Q: What does r2SCAN meta-GGA give for ZrTa2C3 in P-3m1, no. 164 (ε = +2.4% along [0001], all other strain components zero)?
A: The mean distance to the nearest neighbour is 2.267 Å, the shortest distance from Ta to its first shell of neighbours is 2.245 Å and the longest distance from Ta to its first shell of neighbours is 2.268 Å.

Task: estimate the DFT (PBE) result for a nanosheet of NbPtS4 (in-plane strain: +1.2%, biaxial).
Answer: mean distance to the nearest neighbour 2.440 Å, height between the outermost atoms 2.806 Å, shortest distance from Nb to its first shell of neighbours 2.470 Å and longest distance from Nb to its first shell of neighbours 2.506 Å